DFT results

| Compound | Space group | Method | Calculated band gap [eV] |
|---|---|---|---|
| orthorhombic CsP | P2$_{1}$2$_{1}$2$_{1}$ | HSE06 | 1.51 |